Relaxed structures from a DFT study of the reaction Si3H8* → SiH3SiH2SiH2* + H* on Si-terminated NbSi2(10-12) precovered with 6.5 Br per nm²

They can include metastable forms and reference structures, such as a clean host or a free molecule. Learned potentials proposed many of the starting structures, and made any amorphous part.

A slab (Br10Nb27Si60), relaxed in rev-vdW-DF2 with the first 45 atoms held:
97
Lattice="14.3393 0 0 -4.658 10.7008 0 0 0 27.5" pbc="T T F"
Si 10.837 1.617 6
Si 6.56 2.243 6.037
Si -0.275 5.184 6
Si 9.787 5.81 6.037
Si 2.952 8.751 6
Si -1.325 9.377 6.037
Si 13.782 0.504 6.487
Si 2.67 4.071 6.487
Si 5.897 7.638 6.487
Nb 8.364 0.541 6.881
Si 4.105 1.081 6.863
Nb 11.592 4.108 6.881
Si 7.332 4.648 6.863
Nb 0.479 7.674 6.881
Si 10.559 8.215 6.863
Nb 0.284 2.986 7.313
Nb 3.511 6.553 7.313
Nb 6.738 10.12 7.313
Nb 1.702 0.082 7.744
Nb 4.929 3.648 7.744
Nb 8.156 7.215 7.744
Si 9.119 3.031 7.763
Si -1.993 6.598 7.763
Si 1.234 10.165 7.763
Si 12.238 1.901 8.138
Si 1.126 5.468 8.138
Si 4.353 9.035 8.138
Si 6.803 2.023 8.588
Si 2.526 2.649 8.626
Si 10.03 5.59 8.588
Si 5.753 6.216 8.626
Si -1.082 9.157 8.588
Si 8.981 9.783 8.626
Si 9.748 0.911 9.076
Si -1.364 4.478 9.076
Si 1.863 8.045 9.076
Nb 4.331 0.947 9.47
Si 0.071 1.487 9.451
Nb 7.558 4.514 9.47
Si 3.298 5.054 9.451
Nb 10.785 8.081 9.47
Si 6.525 8.621 9.451
Nb 10.589 3.393 9.901
Nb -0.523 6.96 9.901
Nb 2.704 10.526 9.901
Nb 12.008 0.496 10.279
Si 5.086 3.447 10.314
Nb 0.894 4.087 10.347
Si 8.314 6.992 10.322
Nb 4.131 7.629 10.306
Si -2.812 10.575 10.341
Si 8.22 2.291 10.698
Si 11.395 5.872 10.681
Si 0.329 9.403 10.711
Si 5.997 6.012 11.144
Si 1.768 6.659 11.111
Si 4.958 10.198 11.139
Si 2.62 2.387 11.227
Si 12.837 3.073 11.214
Si 9.163 9.567 11.237
Si 5.769 1.268 11.722
Si 8.963 4.87 11.681
Si -2.155 8.44 11.759
Nb 0.227 1.38 12.037
Si -0.823 5.409 12.017
Nb 6.74 8.522 12.011
Nb 3.638 5.012 12.089
Si 2.571 9.018 12.072
Si 10.407 1.85 12.179
Nb 3.383 0.159 12.416
Nb 6.536 3.795 12.405
Nb 9.808 7.357 12.409
Nb 8.007 0.795 12.849
Nb 11.145 4.393 12.831
Si 12.198 0.241 12.873
Si 4.408 7.638 12.904
Nb 0.153 7.861 12.858
Si 4.208 2.634 12.989
Si 1.279 4.944 13
Si 7.46 6.296 13.066
Si -3.65 9.912 13.137
Si 8.778 3.165 13.517
Si -2.244 6.659 13.51
Si 1.04 10.183 13.501
Si 5.289 9.973 13.777
Si 12.457 2.408 13.859
Si 2.366 6.941 13.949
Br 0.669 2.957 14.354
Br 5.243 4.963 14.487
Br 3.579 1.436 14.943
Br 9.741 8.677 14.921
Br 9.796 4.319 15.289
Br -1.027 7.475 15.332
Br 6.92 0.274 15.353
Br 5.638 9.28 15.936
Br 12.292 1.716 16.055
Br 2.601 6.577 16.184
